Calculated properties

tetragonal CsO2 in I4/mmm, under biaxial strain of -3.6% in the (001) plane; DFT-PBEsol; lattice constant a: 4.168 Å; lattice constant c: 7.192 Å; density: 4.384 g/cm³; mean distance to the nearest neighbour: 1.868 Å; shortest distance from Cs to its first shell of neighbours: 2.926 Å; longest distance from Cs to its first shell of neighbours: 3.022 Å; vs expt.: unstrained CsO2 (tetragonal, I4/mmm): a = 6.28 Å (powder X-ray diffraction), density 3.8 g/cm³
SnGaNi6 in P-6m2, under biaxial strain of +2.4% in the (0001) plane; DFT-PBE; lattice constant a: 5.339 Å; lattice constant c: 4.094 Å; density: 8.881 g/cm³; mean distance to the nearest neighbour: 2.544 Å; shortest distance from Ni to its first shell of neighbours: 2.521 Å; longest distance from Ni to its first shell of neighbours: 2.818 Å
Sr2HfSnO6 in I4/m, -2% biaxial strain in the (001) plane; DFT-PBEsol; lattice constant a: 5.588 Å; lattice constant c: 8.339 Å; density: 7.250 g/cm³; mean distance to the nearest neighbour: 2.145 Å; shortest distance from Sr to its first shell of neighbours: 2.568 Å; longest distance from Sr to its first shell of neighbours: 2.794 Å
AgCo2 in I4/mmm, under biaxial strain of -3.6% in the (001) plane; DFT-PBEsol; lattice constant a: 2.574 Å; lattice constant c: 11.12 Å; density: 10.18 g/cm³; mean distance to the nearest neighbour: 2.419 Å; shortest distance from Co to its first shell of neighbours: 2.341 Å; longest distance from Co to its first shell of neighbours: 2.341 Å
wurtzite ZnS; DFT-PBE; lattice constant a: 3.846 Å; lattice constant c: 6.308 Å; density: 4.004 g/cm³; mean distance to the nearest neighbour: 2.358 Å; shortest distance from Zn to its first shell of neighbours: 2.358 Å; longest distance from Zn to its first shell of neighbours: 2.362 Å; vs expt.: a = 3.84, c = 6.28 Å (wurtzite), density 4.09 g/cm³ (wurtzite 2H, X-ray density)
HgCs2GeBr6 in P4/mmm, under biaxial strain of -1% in the (001) plane; DFT-PBEsol; lattice constant a: 5.430 Å; lattice constant c: 22.36 Å; density: 5.130 g/cm³; mean distance to the nearest neighbour: 2.931 Å; shortest distance from Hg to its first shell of neighbours: 2.717 Å; longest distance from Hg to its first shell of neighbours: 2.972 Å
Ga4PAs2Sb in Pmm2; DFT-PBEsol; lattice constant a: 4.046 Å; lattice constant b: 8.104 Å; lattice constant c: 5.689 Å; density: 5.177 g/cm³; mean distance to the nearest neighbour: 2.428 Å
TeSe2 in P43212, under biaxial strain of +2% in the (110) plane; DFT-PBE; lattice constant a: 6.534 Å; lattice constant c: 9.358 Å; density: 4.748 g/cm³; mean distance to the nearest neighbour: 2.614 Å; shortest distance from Te to its first shell of neighbours: 2.613 Å; longest distance from Te to its first shell of neighbours: 2.824 Å